Simulation summary

formula, symmetry, case, theory, remark, result
Ga2ZnS4, "P-3m1, No. 164", P = 4 GPa, HSE06+D3, doubtful, electron band mass 0.25 m0
NbRu4Al3, Cmmm, +1.6% biaxial strain in the (100) plane, r2SCAN meta-GGA, -, largest Nb–ligand distance in the first coordination shell 3.109 Å; lattice strain perpendicular to the (100) planes -1.038 %
Ni3PdFeCo3, "P4mm, No. 99", -, PBEsol+DMFT, -, maximum PM-phase persistent d-shell moment 2.472 μ_B; maximum equal-time d-shell moment 2.747 μ_B
Sn2BO3Br, P321, -, WC, doubtful: it includes the strain energy of another functional's geometry, heat of formation -1.64 eV atom⁻¹
V2Ta2C3, "R3m, No. 160", -, r2SCAN meta-GGA, -, density of states N(E) averaged over approximately EF ± 0.2 eV 0.381 states/eV per atom
IrZrAs, "P4/nmm, No. 129", -, HSE06 hybrid DFT, -, density of states N(E) averaged over approximately EF ± 0.2 eV 0.337 states/eV per atom
TlFeO3, "R-3, No. 148", sheared by +2.25% between the [1-100] and [11-20] axes, DFT-LDA, -, net spin moment 0.00 Bohr magnetons per atom
Ni2Pd9Se, "P4/mmm, No. 123", in the unit cell of Pd9Ni2Te, DFT (PBEsol), doubtful, net spin moment 0.28 Bohr magnetons per atom